DFT results

4H-SiC (space group P63mc, hexagonal), C-O pair (C_{Si}–O_{C}), 4H polytype, charge +1, spin 1/2, on the hexagonal site of C and the quasi-cubic site of Si, about Cs symmetry, nucleus: Si with 4 C at 1.87 to 1.93 Å, 3.04 Å from the atom with the most spin, mean of 2 alike; DD-PBE0 on HSE06 geometries (remark: the isotropic part lacks core polarization); isotropic ²⁹Si hyperfine coupling a -15.1 MHz; axial ²⁹Si hyperfine coupling b (A∥ = a + 2b) -2.19 MHz